First-principles data

Within HSE06, Li1 N1 Sn1 (space group C2/m, no. 12) is found to have a theoretical band gap of 0.00 eV.